DFT results

Compound  System  Theory  Remark  Result
otherwise uncovered (11$\bar{2}$0) surface of GaN  reaction H2(g) + CH3* → H* + CH4(g) (exchange with a surface group; the molecule's H atom bonds to the surface group's C atom, and the rest of the molecule stays on the surface) at a surface Ga atom, H* on an N next to the site, 1.14 nm² cell  ωB97M-V//r2SCAN+rVV10  not checked against measurements; a state may be no true minimum  barrier height referenced to the adsorbed state 1.49 eV; overall energy barrier including desorption (largest rise from any state to a later one) 1.49 eV
low-density amorphous InGaZnO$_4$ (5.53 g/cm³)  O atom (bonded to 2 In, 1 Ga and 1 Zn at 1.95 to 2.37 Å), quenched structure 7, no defects  r2SCAN with semicore states  such values missed their lab check; a learned potential made the glass  ¹⁷O NMR quadrupolar coupling parameter C_Q 2.88 MHz
Si self-diffusion along the Σ5 (310)[001] symmetric tilt grain boundary in diamond-cubic Si  in the 0 charge state  DFT-HSE06  not checked against measurements; not relaxed in its magnetic state  vacancy formation energy of Si 2.39 eV
hydroxylated monoclinic HfO2(-111), with 2.3 terminal OH and 2.3 bridging OH per nm²  reaction OH* + aniline → NHPh* + H2O, 1.31 nm² cell  r2SCAN+rVV10  an unconfirmed saddle  d$_{TS}$(H–O) of the bond formed in the reaction 1.06 Å; d$_{TS}$(Hf–N) of the bond formed in the reaction 2.27 Å; d$_{TS}$(N–H) of the bond cleaved in the reaction 1.66 Å; d$_{TS}$(Hf–O) of the bond cleaved in the reaction 2.22 Å; lower limit on the imaginary-mode wavenumber at the TS 54 cm⁻¹